Simulation summary

Formula & Space group & Theory & Remark & Energy relative to the P4/mmm order [meV/atom] \\
\hline
cubic ordered Sc$_{0.5}$Al$_{0.5}$N & Fd$\bar{3}$m & PBE & doubtful: it includes the strain energy of another functional's geometry & -101.9 \\